Computed values

* CaCu4P2 (P42/mnm), electrons: r²SCAN + SOC (remark: The undoped crystal's own electrons and holes change the coefficient by 10 μV/K or more up to 10²¹ per cm³ at 300 K, up to 10²¹ at 600 K and up to 10²¹ at 900 K, and the second set's often at heavier doping and lower temperature too. Those values hang on the overlap, and on giving electrons and holes the same relaxation time. r2SCAN can close a real gap) (PF/τ)_max (300 K) 0.40 ×10¹⁰ W/(m K² s), (PF/τ)_max (600 K) 2.4 ×10¹⁰ W/(m K² s), (PF/τ)_max (900 K) 7.4 ×10¹⁰ W/(m K² s)
* tetragonal ZnInGaS4 (No. 82), for T = 600 K: r²SCAN third-order force as a percentage of the second-order force for classical thermal displacements 26, % of heat-carrying phonon scattering from 4ph processes 18, percentage contribution of tunneling to thermal conductivity 2